Calculated properties

Calculations on orthorhombic CuInHfS₄ (#74) with DFT-HSE06 yield a calculated bandgap energy of 1.30 eV.

Calculations on tetragonal Sr₄PSe₂Cl (#139) with DFT-HSE06 yield a calculated bandgap energy of 2.00 eV.